Calculated properties

r²SCAN run on AsF5ORb2 (I4mm) finished: minimum optical phonon frequency ω_min at the Γ point (imaginary modes negative) = 60.44 cm-1, average electronic part of the relative permittivity = 2.043, direction-averaged n(0) = 1.429, linear birefringence (e-ray index minus o-ray index) = 0.013
HSE06 run on PdCuAsO (P4/nmm) finished: minimum optical phonon frequency ω_min at the Γ point (imaginary modes negative) = 15.97 cm-1
PBEsol run on Nb5Ni (Cmmm), -2% biaxial strain in the (001) plane finished: minimum optical phonon frequency ω_min at the Γ point (imaginary modes negative) = 100.4 cm-1
PET-OMat-S (machine-learned potential) run on Au2La2PSb (P3m1) finished: minimum optical phonon frequency ω_min at the Γ point (imaginary modes negative) = 60.51 cm-1
r²SCAN run on BeCdS4Zn2 (R3m), +3% equibiaxial strain in (0001) finished: minimum optical phonon frequency ω_min at the Γ point (imaginary modes negative) = 44.16 cm-1, average electronic part of the relative permittivity = 5.326, direction-averaged n(0) = 2.308, linear birefringence (e-ray index minus o-ray index) = -0.001
PET-OMat-S (machine-learned potential) run on Ba2Sr2InGa3Al4 (I4mm) finished: minimum optical phonon frequency ω_min at the Γ point (imaginary modes negative) = 57.07 cm-1
PBEsol run on Mg6SSe2Te3 (Pm) finished: minimum optical phonon frequency ω_min at the Γ point (imaginary modes negative) = 36.04 cm-1
HSE06 run on Mg2Pd2Al (Immm) finished: minimum optical phonon frequency ω_min at the Γ point (imaginary modes negative) = 74.07 cm-1
r²SCAN run on Ga5In2Sb7 (R3m) finished: minimum optical phonon frequency ω_min at the Γ point (imaginary modes negative) = 24.28 cm-1
HISS run on chalcopyrite As2CdSi (I-42d), -1% equibiaxial strain in (100) finished: minimum optical phonon frequency ω_min at the Γ point (imaginary modes negative) = 57.40 cm-1
EAM (force field) run on Mg2Ti3 (R-3m) finished: minimum optical phonon frequency ω_min at the Γ point (imaginary modes negative) = 153.6 cm-1
HSE06 run on CoGeZr2 (P21/m) finished: minimum optical phonon frequency ω_min at the Γ point (imaginary modes negative) = 97.47 cm-1
MACE-MPA-0 (machine-learned potential) run on BiGa2Nb4Rh4Sb (I-4) finished: minimum optical phonon frequency ω_min at the Γ point (imaginary modes negative) = 96.38 cm-1
HSE06 run on CoCuNiSn2 (P3m1), constrained to the CoNiCuAl2 lattice finished: minimum optical phonon frequency ω_min at the Γ point (imaginary modes negative) = 142.4 cm-1
r²SCAN run on Ti3Co2Ag3 (P-62m) finished: minimum optical phonon frequency ω_min at the Γ point (imaginary modes negative) = 77.28 cm-1
r²SCAN run on TiB3N4 (Pm) finished: minimum optical phonon frequency ω_min at the Γ point (imaginary modes negative) = 203.8 cm-1
PBEsol run on Nb2VMn3 (P4/mmm), +2% biaxial strain in the (110) plane finished: minimum optical phonon frequency ω_min at the Γ point (imaginary modes negative) = 92.77 cm-1
PBEsol run on AlCsSSe (Ama2), under uniaxial strain of -0.5% in the [001] direction finished: minimum optical phonon frequency ω_min at the Γ point (imaginary modes negative) = 28.33 cm-1, average electronic part of the relative permittivity = 3.547, direction-averaged n(0) = 1.883
PBEsol run on Ga4LuTi2 (I4/mmm), under uniaxial strain of +2.4% in the [001] direction finished: minimum optical phonon frequency ω_min at the Γ point (imaginary modes negative) = 71.18 cm-1
HSE06 run on MgSc3Ag2 (P4/mmm), on the lattice of MgSc3Pd2 finished: minimum optical phonon frequency ω_min at the Γ point (imaginary modes negative) = 87.60 cm-1
PBEsol run on GaIn2N3 (P-3m1) finished: minimum optical phonon frequency ω_min at the Γ point (imaginary modes negative) = 105.5 cm-1, mean phonon thermal conductivity κ_ph at a temperature of 300 K = 3.725 W/mK, basal-plane (⊥ c) lattice thermal conductivity at room temperature = 3.637 W/mK, lattice contribution to the c-axis thermal conductivity at room temperature = 3.900 W/mK, average κ_L at room temperature (isotopically pure) = 3.728 W/mK
PET-OMat-S (machine-learned potential) run on CuAl3As2Se2 (P-4m2) finished: minimum optical phonon frequency ω_min at the Γ point (imaginary modes negative) = 60.79 cm-1, mean phonon thermal conductivity κ_ph at a temperature of 300 K = 8.586 W/mK, basal-plane (⊥ c) lattice thermal conductivity at room temperature = 10.30 W/mK, lattice contribution to the c-axis thermal conductivity at room temperature = 5.164 W/mK, average κ_L at room temperature (isotopically pure) = 8.701 W/mK
HSE06 run on Pd2SrZr (P4/mmm), -0.5% equibiaxial strain in (001) finished: minimum optical phonon frequency ω_min at the Γ point (imaginary modes negative) = 60.72 cm-1
HISS run on AgCl4Cu3 (I-42m) finished: minimum optical phonon frequency ω_min at the Γ point (imaginary modes negative) = 37.15 cm-1
rVV10 run on At2Cd (R-3m), pressurized to 0.5 GPa finished: minimum optical phonon frequency ω_min at the Γ point (imaginary modes negative) = 36.94 cm-1
PBEsol run on Ca3YLu2Ir6 (Cmmm) finished: minimum optical phonon frequency ω_min at the Γ point (imaginary modes negative) = 62.38 cm-1
PBEsol run on CuRhZn2 (P4mm) finished: minimum optical phonon frequency ω_min at the Γ point (imaginary modes negative) = 137.4 cm-1
SevenNet-l3i5 (machine-learned potential) run on Hf3Sn (P63/mmc) finished: minimum optical phonon frequency ω_min at the Γ point (imaginary modes negative) = 29.79 cm-1
PET-OMAD-S+D3(BJ) (machine-learned potential) run on S5SeSn3 (P31m), (0001) plane strained biaxially by +1.5%, remaining dimensions unchanged finished: minimum optical phonon frequency ω_min at the Γ point (imaginary modes negative) = 64.93 cm-1
MACE-MPA-0+D3(BJ) (machine-learned potential) run on InTe (C2/m) finished: minimum optical phonon frequency ω_min at the Γ point (imaginary modes negative) = 26.97 cm-1
HSE06 run on Y2C electride (R-3m), -0.8% biaxial strain in the (0001) plane finished: minimum optical phonon frequency ω_min at the Γ point (imaginary modes negative) = 130.0 cm-1
rigid-ion Morse (force field) run on rutile GeO2 (P42/mnm), +4.5% shear strain between [001] and [110] finished: minimum optical phonon frequency ω_min at the Γ point (imaginary modes negative) = 206.2 cm-1